First-principles data

crystal	space group	case	theory	result
NiZrSe₅	P-1, #2	-	r2SCAN+rVV10	ρ_calc 5.64 g cm⁻³; formation energy with respect to competing phases 29 meV per atom; cohesion energy 4.32 eV atom⁻¹; total DOS at the Fermi energy 0.09 per eV per atom
BeGeW₂Te₆	Cmmm, #65	-	r2SCAN+rVV10	ρ_calc 7.61 g cm⁻³; formation energy with respect to competing phases 252 meV per atom; cohesion energy 3.90 eV atom⁻¹; total DOS at the Fermi energy 0.56 per eV per atom
Ti₄RuGe	Cmmm, #65	-	r2SCAN meta-GGA	ρ_calc 6.47 g cm⁻³; cohesion energy 5.24 eV atom⁻¹; total DOS at the Fermi energy 0.631 per eV per atom
K3Cu5Te4	P-3m1	-	optB86b-vdW	ρ_calc 4.60 g cm⁻³
PtTi₂Te₄	C2/m, #12	-	r2SCAN+rVV10	ρ_calc 7.06 g cm⁻³; formation energy with respect to competing phases 35 meV per atom; cohesion energy 4.47 eV atom⁻¹; total DOS at the Fermi energy 0.28 per eV per atom
GaSiAsO₅	Cmcm, #63	-	r2SCAN+rVV10	ρ_calc 3.03 g cm⁻³; formation energy with respect to competing phases 235 meV per atom; cohesion energy 5.13 eV atom⁻¹
Ba₃ScInN₄	C2/c, #15	-	r2SCAN meta-GGA	ρ_calc 4.72 g cm⁻³; formation energy with respect to competing phases 106 meV per atom; cohesion energy 4.41 eV atom⁻¹; total DOS at the Fermi energy 0.22 per eV per atom
Ti₁₁SnN₁₁	P4/mmm, #123	-	r2SCAN meta-GGA	ρ_calc 5.49 g cm⁻³; formation energy with respect to competing phases 59 meV per atom; cohesion energy 6.47 eV atom⁻¹; total DOS at the Fermi energy 0.39 per eV per atom
Mg₇Be₂(CN₂)₉	P-3, #147	no spin	r2SCAN+rVV10	ρ_calc 2.36 g cm⁻³; cohesion energy 5.58 eV atom⁻¹
NaV₄O₈	P-1, #2	-	r2SCAN+U	ρ_calc 4.06 g cm⁻³; formation energy with respect to competing phases 43 meV per atom
Li2Zn3P2H2	P42/nmc	-	r2SCAN meta-GGA	ρ_calc 3.17 g cm⁻³; formation energy with respect to competing phases 152 meV per atom; cohesion energy 2.40 eV atom⁻¹
RhZn₃As₃	P2₁/m, #11	-	r2SCAN+rVV10	ρ_calc 6.69 g cm⁻³; formation energy with respect to competing phases 96 meV per atom; cohesion energy 3.12 eV atom⁻¹; total DOS at the Fermi energy 0.18 per eV per atom
Ir₂Zn₃Sn₅	C2/c, #15	-	r2SCAN meta-GGA	ρ_calc 9.30 g cm⁻³; formation energy with respect to competing phases -7 meV per atom; cohesion energy 3.71 eV atom⁻¹; total DOS at the Fermi energy 0.27 per eV per atom
CrNbRuSe6	Cm	-	r2SCAN+rVV10	ρ_calc 6.34 g cm⁻³; formation energy with respect to competing phases 84 meV per atom; cohesion energy 4.39 eV atom⁻¹; total DOS at the Fermi energy 0.43 per eV per atom
Y₂PtSe₅	Pbam, #55	-	r2SCAN+rVV10	ρ_calc 7.21 g cm⁻³; formation energy with respect to competing phases 48 meV per atom; cohesion energy 5.03 eV atom⁻¹; total DOS at the Fermi energy 0.02 per eV per atom
La₃Co₈Tl₂	P-3m1, #164	-	r2SCAN meta-GGA	ρ_calc 8.54 g cm⁻³; formation energy with respect to competing phases 236 meV per atom; cohesion energy 4.09 eV atom⁻¹; total DOS at the Fermi energy 0.73 per eV per atom